DFT results

Experiment gives MnNi2Sn (Fm-3m) a saturation moment per atom of 1.05 μB (L21, spontaneous magnetisation at 4.2 or 5 K). At the DFT (PBE) level, Heusler MnNi2Sn (Fm-3m) shows a total magnetic moment per atom of 0.99 Bohr magnetons per atom. According to DFT (PBEsol), a neutral Cu interstitial defect (Cu_{i}) in Al2Ga2InN5 (No. 160) (supercell of 30 atoms) has a displacement d_max of the most displaced host atom of 0.144 Å. At the DFT-LDA level, Mo3S5Se (No. 8) shows a directional harmonic mean hole mass ⟨1/mh*⟩⁻¹ of 0.680 m0. According to DFT (PBEsol), substitutional P on the Se site (P_{Se}) (8-fold site) in Cu3Se2 (No. 35) (substitution level 1/12) has an electronic DOS in a window of about ±0.4 eV centered on the Fermi energy of 0.474 states/eV per atom. At the DFT (PBE) level, a two-dimensional crystal of MoS4Ta (No. 12) (layer number N = 1) shows an electronic DOS in a window of about ±0.2 eV centered on the Fermi energy of 0.460 states/eV per atom. According to AM05, the (010) surface plane of Al2As2GaP (No. 44) (12.0 Å thick film) (remark: doubtful: it includes the strain energy of another functional's geometry) has a surface formation energy of 0.81 J m⁻². According to HSE06@PBE, the (11-20) surface plane of Al2GaP3 (No. 156) (7.7 Å thick film) has a CBM depth below vacuum of 4.07 eV. According to HSE06@PBE, the (11-20) surface plane of ordered Mg0.5Zn0.5Se (No. 156) (6.1 Å thick film) has a computed E_gap of 3.46 eV. According to DFT (PBEsol), HfS8Sn2Zr (No. 21) (remark: doubtful: the cell and its end members may not have kept one structure) has a mixing enthalpy with respect to I-4m2 ZrSnS4 and I-4m2 HfSnS4 of -0.253 meV atom⁻¹. According to MACE-MPA-0 (machine-learned potential), a neutral Al vacancy (next to 3 As and 1 P) in Al2AsP (P3m1) (36-atom cell, from the pure elements) has a defect formation enthalpy ΔHf of 3.82 eV. At the rev-vdW-DF2 level, BiSbSe3 (No. 160) shows an average volume per atom of 28.0 Å³/atom. At the DFT (PBE) level, a neutral S-site vacancy (V_{S}) (next to 4 Cd) in Cd2HgS3 (No. 156) (biaxial ε∥ = -1% in (0001) ({111} in cubic indices), 24 atoms/cell, μi from the pure elements) shows a defect formation enthalpy ΔHf of 2.67 eV. At the DFT (PBEsol) level, the neutral In self-interstitial (In_{i}) in AlGaIn2O6 (No. 187) (supercell of 30 atoms) shows a displacement d_max of the most displaced host atom of 1.619 Å. At the HSE06@PBE level, the (11-20) surface of Cd3Se2Te (P3m1) (4.5 Å film) shows a CBM depth below vacuum of 3.55 eV. At the rVV10 level, substitutional As on the Si site (As_{Si}) (next to 2 Ge, 3 Si, 2 V and 3 W) in Ge3Si3VW2 (No. 8) (substitution level 1/9) shows an electronic DOS in a window of about ±0.4 eV centered on the Fermi energy of 0.290 states/eV per atom. According to MACE-MPA-0 (machine-learned potential), a two-dimensional crystal of Bi2GeTe4 (No. 160) (layer number N = 1) (remark: doubtful: it includes the strain energy of another functional's geometry) has a ΔHf of -0.21 eV/atom. At the r2SCAN+D3(BJ) level, a sheet of Ga2SeS (Cm) (2 layers) shows a cleavage energy of 0.26 J m⁻². According to MACE-MPA-0 (machine-learned potential), the (010) surface plane of Cu3In2O6Sc (No. 12) (14.8 Å thick film) has a surface formation energy of 0.86 J m⁻². In the lab, Ta2O5 (phase not stated) shows an electron affinity of 3.2 eV. At the DFT (PBEsol) level, the (010) surface plane of tantalum pentoxide (Ta2O5) (No. 59) (13.0 Å thick film) (remark: doubtful: the cell's symmetry or starting geometry may have kept it from a lower structure) shows a CBM depth below vacuum of 4.70 eV. According to DFT (PBEsol), a (110)-oriented slab of CoFe (thickness ≈ 10 Å) has a total magnetic moment per atom of 2.22 Bohr magnetons per atom. According to DFT (PBE), a neutral Ir-site vacancy (V_{Ir}) in Ag2AuIr (No. 25) (32-atom host supercell, chemical potentials taken from the elemental phases) has a defect formation enthalpy ΔHf of -0.12 eV. According to DFT (r2SCAN), AlGaIn2O8Zn2 (No. 160) has a computed E_gap of 2.01 eV. According to DFT (PBEsol), In2MnNi4Re (No. 123) (remark: doubtful: it includes the strain energy of another functional's geometry) has a mixing enthalpy with respect to Fm-3m MnNi2In and Fm-3m ReNi2In of -37.57 meV atom⁻¹. According to PET-OMat-S (machine-learned potential), CoPtNi (Imm2) has a wavenumber of the lowest-lying optical phonon at the Brillouin zone centre (negative if imaginary) of 135.6 1/cm.